Task: estimate the RPBE on rescaled rev-vdW-DF2 geometries result for H at a subsurface interstitial site of Pd(111) (10.1 H/nm² adlayer (6 per cell), weakest-bound atom placed in its most stable position at most 2.15 Å beneath the surface, all others adsorbed) (remark: the same calculation in rev-vdW-DF2 missed its lab check on pure metals).
Answer: E_rel with respect to H_ads 0.33 eV

Q: What does r2SCAN+rVV10 on rescaled rev-vdW-DF2 geometries give for H at a subsurface interstitial site of Mo(100) (weakest-bound H at 10.1 atoms/nm² (8/cell), most stable site at 2.15–4.3 Å depth, others still adsorbed) (remark: the same calculation in rev-vdW-DF2 missed its lab check on pure metals)?
A: The E_rel with respect to H_ads is 1.09 eV.

Q: What does BEEF-vdW on rescaled rev-vdW-DF2 geometries give for H at a subsurface interstitial site of Rh(100) (10.4 H/nm² adlayer (6 per cell), weakest-bound atom placed in its most stable position at most 2.15 Å beneath the surface, all others adsorbed) (remark: the same calculation in rev-vdW-DF2 missed its lab check on pure metals)?
A: The E_rel with respect to H_ads is 0.77 eV.

Task: estimate the rev-vdW-DF2 result for H at a subsurface interstitial site of the Si-terminated C49-TiSi2(021) surface (axes a < c < b, the most weakly bound atom of an adsorbed layer of 9.8 H atoms/nm² (8 per cell), with the others left on the surface, most stable site 2.37 to 4.73 Å deep) (remark: this method missed its lab check on pure metals; the real surface would probably be partly covered by its own adatoms; metastable, as a structure with another adatom moved lies lower).
Answer: E_rel with respect to H_ads 1.14 eV

Q: What does rev-vdW-DF2 give for subsurface interstitial H under the Al/Ru-terminated RuAl(110) surface (the most weakly bound atom of an adsorbed layer of 10.5 H atoms/nm² (8 per cell), with the others left on the surface, most stable site up to 2.15 Å deep) (remark: this method missed its lab check on pure metals)?
A: The E_rel with respect to H_ads is 0.94 eV.

Task: estimate the r2SCAN+rVV10 on rescaled rev-vdW-DF2 geometries result for subsurface hydrogen occupying an interstitial position in Sc-terminated ScSi(010) (axes c < a < b, the most weakly bound atom of an adsorbed layer of 10.3 H atoms/nm² (6 per cell), with the others left on the surface, most stable site up to 2.15 Å deep) (remark: the same calculation in rev-vdW-DF2 missed its lab check on pure metals).
Answer: E_rel with respect to H_ads 0.65 eV